{"formula": "the reaction RuCl2(CO)3* → RuCl(CO)3* + Cl* on Ru(0001)", "xc": "r2SCAN+rVV10//rev-vdW-DF2", "remark": "this method puts whole depositions too far uphill", "ΔE of reaction with adsorbates at infinite separation [eV]": -1.03}
{"formula": "elementary step BHOC(CH3)(CHC(CH3)(O))(ads) → acac(ads) + BH(ads) on the Mo(110) surface", "case": "acac: acetylacetonate", "xc": "optB88-vdW//rev-vdW-DF2", "remark": "not checked against measurements", "ΔE of reaction with adsorbates at infinite separation [eV]": -0.21}